Computed values

Formula	System	Functional	Remark	Result
bilayer of GaSe-type Ga2SSe (S-Ga-Ga-Se from the bottom) on GaS in AbbA AccA stacking	stacking written from the bottom layer up, anion sites capitalized, lattice mismatch fully accommodated by strain	rev-vdW-DF2	not checked against measurements; sensitive to the choice of valence shells	energy relative to AbbA BaaB stacking 63.57 meV per unit cell; interlayer spacing between the facing atomic planes 3.741 Å
antiparallel bilayer of GaSe-type GaTe in AbbA AccA stacking	registry given bottom first, anions in caps	rev-vdW-DF2	not checked against measurements; sensitive to the choice of valence shells	energy relative to AbbA BaaB stacking 84.10 meV per unit cell; interlayer spacing between the facing atomic planes 4.218 Å
AbbA CbbC-stacked GaSe-type In2SSe bilayer, upper layer Se-In-In-S and lower layer S-In-In-Se from the bottom	registry given bottom first, anions in caps	r2SCAN+rVV10	not checked against measurements	energy relative to AbbA BaaB stacking 3.28 meV per unit cell; interlayer spacing between the facing atomic planes 3.148 Å; interlayer shear mode of rigid layers 12.7 cm-1; interlayer breathing mode of rigid layers 22.9 cm-1
bilayer of GaSe-type Ga2SeTe (Se-Ga-Ga-Te from the bottom) on GaSe-type Ga2SeTe (Te-Ga-Ga-Se from the bottom) midway between AbbA BaaB and AbbA CbbC stacking	registry given bottom first, anions in caps	LDA	not checked against measurements	energy relative to AbbA BaaB stacking 13.38 meV per unit cell; interlayer spacing between the facing atomic planes 3.168 Å